Computed values

compound	system	theory	result
α-cristobalite SiO$_{2}$(101) with 4.9 ≡Si–OH per nm² and 0.6 added HF per nm²	recoil ejection of F from the surface, 1.63 nm² slab at 0 K, F launched at 8.628 eV along the outward normal from 1.62 Å below the top atom, 1 bond to substrate Si, single run	r2SCAN molecular dynamics	kinetic energy of the F along the normal (at 63.34 fs) 1.44 eV; kinetic energy of the F along the normal (at 76.84 fs) 1.21 eV; kinetic energy of the F along the normal (at 91.84 fs) 1.08 eV; kinetic energy of the F along the normal (at 106.84 fs) 1.01 eV; kinetic energy of the F along the normal (at 123.34 fs) 0.94 eV
AlN(0001), with NH2 on three in four of the top Al atoms and NH3 on the rest, then modified (NH2 replaced by F: 1.0 per nm²)	recoil ejection of F from the surface, kick along the outward normal to the F atom, which has 1 F-Al bond to the surface and lies 0.80 Å below the highest atom, 1.00 nm² cell at 0 K, one trajectory after a recoil of 9.106 eV	r2SCAN molecular dynamics	kinetic energy of the F along the normal (at 47.51 fs) 3.63 eV; kinetic energy of the F along the normal (at 54.99 fs) 3.35 eV